Calculated properties

Mn at the metal/ceramic-type coincidence boundary joining Ir(111) to the Si-terminated (111) face of 3C-SiC, most stable site, one solute atom per 0.77 nm², matched at 4:3 surface cells, rotated by 30°, SiC strained by 1.9% and 1.9% by r²SCAN (remark: an idealized interface, with no sites tried inside the SiC) => d_min(Mn-Ir) at the Mn solute 2.64 Å, d_min(Mn-C) at the Mn solute 2.69 Å, d_min(Mn-Si) at the Mn solute 2.88 Å, net Bader charge of the Mn solute 1.02 e, Hirshfeld-projected local moment on the Mn impurity atom 3.72 μB, site volume of the Mn solute from Voronoi tessellation 14.8 Å³
gaseous Zr(NMe2)2, name: bis(dimethylamido)zirconium by binary-encounter-Bethe (BEB) theory on G0W0 levels//ωB97X-D3(BJ) (remark: not checked against measurements; a ground state's spin is unsure; spin-contaminated) => Maxwellian electron-impact ionization rate coefficient at Te = 2 eV 4e-15 m³/s, Maxwellian electron-impact ionization rate coefficient at Te = 3 eV 1.6e-14 m³/s, Maxwellian electron-impact ionization rate coefficient at Te = 5 eV 6e-14 m³/s, Maxwellian electron-impact ionization rate coefficient at Te = 10 eV 2.2e-13 m³/s